Simulation summary

Formula & Symmetry & Functional & Result \\
\hline
Am$_2$Mn$_2$O$_7$ & Fd$\bar{3}$m & r2SCAN+U & interband ε$_2$ at 3 eV 3.8; interband ε$_2$ at 5 eV 4.4 \\
ZnRuCa$_4$ & C2/c & r2SCAN & interband ε$_2$ at 0.5 eV 63; interband ε$_2$ at 0.75 eV 43; interband ε$_2$ at 1 eV 33; interband ε$_2$ at 1.25 eV 27; interband ε$_2$ at 1.5 eV 21; interband ε$_2$ at 2 eV 11 \\
ordered BaSn$_{0.5}$Ge$_{1.5}$ & Fmmm & r2SCAN & interband ε$_2$ at 0.5 eV 43; interband ε$_2$ at 0.75 eV 33; interband ε$_2$ at 1 eV 19; interband ε$_2$ at 1.25 eV 13; interband ε$_2$ at 1.5 eV 11; interband ε$_2$ at 2 eV 9.3 \\
Y$_5$Sb$_4$Te & Immm & r2SCAN+rVV10 & interband ε$_2$ at 3 eV 10; interband ε$_2$ at 5 eV 10 \\
Mg2ZnAl & Pmmm & r2SCAN & interband ε$_2$ at 0.5 eV 141; interband ε$_2$ at 0.75 eV 53; interband ε$_2$ at 1 eV 32; interband ε$_2$ at 1.25 eV 29; interband ε$_2$ at 1.5 eV 24; interband ε$_2$ at 2 eV 26 \\
Zn$_8$PdIr$_2$ & Cmmm & r2SCAN & interband ε$_2$ at 0.5 eV 76; interband ε$_2$ at 0.75 eV 60; interband ε$_2$ at 1 eV 42; interband ε$_2$ at 1.25 eV 28; interband ε$_2$ at 1.5 eV 24; interband ε$_2$ at 2 eV 16 \\
CoY$_2$B$_{10}$ & Pbam & r2SCAN & interband ε$_2$ at 0.5 eV 13; interband ε$_2$ at 0.75 eV 13; interband ε$_2$ at 1 eV 14; interband ε$_2$ at 1.25 eV 9.5; interband ε$_2$ at 1.5 eV 9.0; interband ε$_2$ at 2 eV 11 \\
Rh$_5$CrTi$_6$ & Cmmm & r2SCAN & interband ε$_2$ at 3 eV 16; interband ε$_2$ at 5 eV 12 \\
Ni$_6$Si$_2$B & P$\bar{6}$2m & r2SCAN & interband ε$_2$ at 0.5 eV 31; interband ε$_2$ at 0.75 eV 27; interband ε$_2$ at 1 eV 23; interband ε$_2$ at 1.25 eV 21; interband ε$_2$ at 1.5 eV 20; interband ε$_2$ at 2 eV 21 \\
Bi$_2$Pd$_8$Te & C2/m & r2SCAN & interband ε$_2$ at 0.5 eV 62; interband ε$_2$ at 0.75 eV 46; interband ε$_2$ at 1 eV 36; interband ε$_2$ at 1.25 eV 31; interband ε$_2$ at 1.5 eV 24; interband ε$_2$ at 2 eV 19 \\
BiPd$_2$Mg$_2$ & P4/mbm & r2SCAN & interband ε$_2$ at 3 eV 8.5; interband ε$_2$ at 5 eV 6.0 \\
Y$_2$MgCBi & P4/mmm & r2SCAN & interband ε$_2$ at 3 eV 13; interband ε$_2$ at 5 eV 7.1 \\
GaNiCoTa & F$\bar{4}$3m & r2SCAN & interband ε$_2$ at 0.5 eV 42; interband ε$_2$ at 0.75 eV 45; interband ε$_2$ at 1 eV 65; interband ε$_2$ at 1.25 eV 26; interband ε$_2$ at 1.5 eV 17; interband ε$_2$ at 2 eV 15 \\
ordered Hf$_{0.5}$Zr$_{1.5}$Au & P4mm & r2SCAN & interband ε$_2$ at 3 eV 15; interband ε$_2$ at 5 eV 8.5 \\
Rh2SiSb & P21/m & r2SCAN & interband ε$_2$ at 0.5 eV 12; interband ε$_2$ at 0.75 eV 13; interband ε$_2$ at 1 eV 20; interband ε$_2$ at 1.25 eV 22; interband ε$_2$ at 1.5 eV 23; interband ε$_2$ at 2 eV 21 \\
InAu$_2$Ti$_2$ & P4/mbm & r2SCAN & interband ε$_2$ at 0.5 eV 53; interband ε$_2$ at 0.75 eV 47; interband ε$_2$ at 1 eV 44; interband ε$_2$ at 1.25 eV 36; interband ε$_2$ at 1.5 eV 31; interband ε$_2$ at 2 eV 25 \\
Au$_4$Ho & I4/m & r2SCAN & interband ε$_2$ at 0.5 eV 12; interband ε$_2$ at 0.75 eV 18; interband ε$_2$ at 1 eV 27; interband ε$_2$ at 1.25 eV 36; interband ε$_2$ at 1.5 eV 30; interband ε$_2$ at 2 eV 19 \\
Pd8AgSn2 & Immm & r2SCAN & interband ε$_2$ at 3 eV 9.3; interband ε$_2$ at 5 eV 4.8 \\
GaRh$_2$BaGe & I4mm & r2SCAN & interband ε$_2$ at 0.5 eV 18; interband ε$_2$ at 0.75 eV 14; interband ε$_2$ at 1 eV 17; interband ε$_2$ at 1.25 eV 20; interband ε$_2$ at 1.5 eV 24; interband ε$_2$ at 2 eV 16 \\
GaAgCa$_2$ & Fm$\bar{3}$m & r2SCAN & interband ε$_2$ at 3 eV 7.2; interband ε$_2$ at 5 eV 5.5 \\
Al$_4$InAu$_3$Ba$_2$ & P$\bar{4}$m2 & r2SCAN & interband ε$_2$ at 3 eV 10; interband ε$_2$ at 5 eV 5.6 \\
ScTa2C2 & C2/c & r2SCAN & interband ε$_2$ at 3 eV 11; interband ε$_2$ at 5 eV 8.7 \\
Al$_4$Au$_2$CaSi & P4/nmm & r2SCAN & interband ε$_2$ at 0.5 eV 69; interband ε$_2$ at 0.75 eV 47; interband ε$_2$ at 1 eV 25; interband ε$_2$ at 1.25 eV 18; interband ε$_2$ at 1.5 eV 13; interband ε$_2$ at 2 eV 14 \\
Pd$_8$Ge$_2$P & C2/m & r2SCAN & interband ε$_2$ at 3 eV 12; interband ε$_2$ at 5 eV 7.0 \\